According to r2SCAN meta-GGA, a (101)-oriented surface of Cu5SiAsS7 (No. 4) has an ionization potential of 5.09 eV.
At the r2SCAN meta-GGA level, a (110)-oriented surface of Mg2As2O7 (No. 14) shows an ionization potential of 7.99 eV.
According to r2SCAN meta-GGA, a (1-10)-oriented surface of Zr3O3N2 (No. 2) has an ionization potential of 5.55 eV.
At the r2SCAN+rVV10 level, the (100) surface of KScGeO4 (Pnma) shows an ionization potential of 4.24 eV.
At the r2SCAN meta-GGA level, a (100)-oriented surface of CuVMo3S8 (No. 62) shows an ionization potential of 4.76 eV.
At the r2SCAN+rVV10 level, a (001)-oriented surface of Cs2WO4 (No. 5) shows an ionization potential of 5.50 eV.
At the r2SCAN meta-GGA level, the (001) surface of WMoSeS3 (Pnma) shows an ionization potential of 5.58 eV.
According to r2SCAN meta-GGA, a (001)-oriented surface of ordered WSe1.5S0.5 (No. 62) has an ionization potential of 5.32 eV.
At the r2SCAN meta-GGA level, a (11-2)-oriented surface of Y2O2(CO3) (No. 15) shows an ionization potential of 6.43 eV.
According to r2SCAN meta-GGA, the (0001) surface of RbNbO2 (P63/mmc) has an ionization potential of 2.62 eV.
At the r2SCAN meta-GGA level, a (101)-oriented surface of Mg4Ni3O8 (No. 65) shows an ionization potential of 4.61 eV.
At the r2SCAN+rVV10 level, the (010) surface of Cd14SnTe16 (Cm) shows an ionization potential of 5.31 eV.
At the r2SCAN+rVV10 level, the (100) surface of Ca2TeSe (Fd-3m) shows an ionization potential of 4.82 eV.
According to r2SCAN meta-GGA, a (0001)-oriented surface of SrPoO3 (No. 148) has an ionization potential of 3.35 eV.
At the r2SCAN meta-GGA level, a (001)-oriented surface of Sn(PO4)F (No. 85) shows an ionization potential of 8.58 eV.
According to r2SCAN+U+rVV10, a (001)-oriented surface of γ-Cu2V2O7 has an ionization potential of 7.36 eV.
According to r2SCAN meta-GGA, a (100)-oriented surface of Zn2(NH2)F3 (No. 5) has an ionization potential of 6.47 eV.
According to r2SCAN meta-GGA, a (010)-oriented surface of OsIrSiP7 (No. 7) has an ionization potential of 5.52 eV.
According to r2SCAN+rVV10, a (010)-oriented surface of LaPr2AlN4 (No. 46) (remark: 4f levels left out) has an ionization potential of 3.66 eV.
At the r2SCAN+U+rVV10 level, the (001) surface of Cu3O2(O2) (P-1) shows an ionization potential of 6.61 eV.
At the r2SCAN+rVV10 level, a (0001)-oriented surface of CsGdO2 (No. 194) shows an ionization potential of 1.88 eV.
According to r2SCAN meta-GGA, the (01-18) surface of Sr2PbSnTe4 (R-3m) has an ionization potential of 4.52 eV.
At the r2SCAN meta-GGA level, a (31-1)-oriented surface of Ca3CdO4 (No. 12) shows an ionization potential of 4.42 eV.
At the r2SCAN meta-GGA level, a (102)-oriented surface of orthorhombic BaF2 shows an ionization potential of 7.32 eV.
At the r2SCAN meta-GGA level, a (0001)-oriented surface of CaAl2SiN4 (No. 152) shows an ionization potential of 4.11 eV.
At the r2SCAN+rVV10 level, the (001) surface of Ruddlesden–Popper Cs2SnI2Cl2 (I4/mmm) shows an ionization potential of 4.59 eV.
According to r2SCAN+rVV10, a (111)-oriented surface of Rb3YF6 (No. 206) has an ionization potential of 7.29 eV.
At the r2SCAN+rVV10 level, a (10-10)-oriented surface of LaTeF (No. 194) shows an ionization potential of 4.72 eV.
At the r2SCAN+D4 level, the (010) surface of LaBiOS2 (Pmn21) shows an ionization potential of 5.37 eV.
According to r2SCAN+rVV10, a (100)-oriented surface of CsBiO2 (No. 57) has an ionization potential of 4.55 eV.
According to r2SCAN meta-GGA, a (131)-oriented surface of SrCa3Cd2O6 (No. 12) has an ionization potential of 4.37 eV.
According to r2SCAN+U+rVV10, a (010)-oriented surface of TlMoReO7 (No. 36) has an ionization potential of 7.67 eV.